Simulation summary

TiOsSi in Ima2, orthorhombic, after r2SCAN structural relaxation, unit cell with c < a < b by LAK -> ballistic conductance per area (across the (001) plane) 0.135 ×10¹⁵ S/m², ballistic conductance per area (across the (100) plane) 0.260 ×10¹⁵ S/m², ballistic conductance per area (across the (010) plane) 0.122 ×10¹⁵ S/m², ballistic conductance per area (across the (110) plane) 0.244 ×10¹⁵ S/m², ballistic conductance per area (across the (101) plane) 0.210 ×10¹⁵ S/m², ballistic conductance per area (across the (011) plane) 0.141 ×10¹⁵ S/m²
MoAl5 in P6_322, hexagonal, r2SCAN-optimized geometry by r²SCAN + SOC -> ballistic conductance per area (across the (0001) plane) 0.275 ×10¹⁵ S/m², ballistic conductance per area (across the (10-10) plane) 0.307 ×10¹⁵ S/m², ballistic conductance per area (across the (11-20) plane) 0.312 ×10¹⁵ S/m², ballistic conductance per area (across the (10-11) plane) 0.295 ×10¹⁵ S/m²